Simulation summary

Q: What does RPBE at r2SCAN's lattice give for H_i–F_O in rhombohedral lanthanum aluminium oxide (C1-symmetric defect with net charge 0)?
A: The length of the H–Al bond at the defect center in a supercell of 80 lattice sites with single-k-point sampling is 1.883 Å and the length of the F–Al bond at the defect center in a supercell of 80 lattice sites with single-k-point sampling is 1.913 Å.